DFT results

When oxygen as an impurity at the asymmetrical 52.2° (3 4̄ 0)//(2 1̄1 10) boundary (Σ = 75) in NiAl with the CsCl structure (lowest-energy decoration found, 1.63 solute atoms per nm²) is calculated with GGA-PBEsol (remark: not checked against measurements; the solute changed the boundary's structure; a lower structure may exist; may depend on the cell's size), the segregation energy averaged over the solute atoms (from the most favourable site in bulk NiAl, negative for binding) is -2.45 eV.